bixbyite In2O3 (Ia-3), Ti on In's site next to interstitial O, charge +1, C1 symmetry, local vibrational mode: the only one, mainly a stretch of O-O by r2SCAN meta-GGA (remark: its lab check passed, but had no case like this) => harmonic wavenumber 924 cm^-1, harmonic LVM frequency with the defect's ¹⁶O replaced by ¹⁸O 899 cm^-1, harmonic wavenumber after ¹⁶O → ¹⁸O isotope substitution at an O site 1.46 Å from the defect O atom 898 cm^-1
3C-SiC (F-43m, #216), vanadium substituting for carbon, charge +3, V relaxed off the site, like an interstitial beside a vacancy by r²SCAN + T-matrix (remark: not checked against measurements; the defect's scattering is probably a little low; a charged defect's resonance can depend on the cell's size) => lowest phonon scattering resonance frequency (sharp or broad) from phase-shift analysis 4.5 THz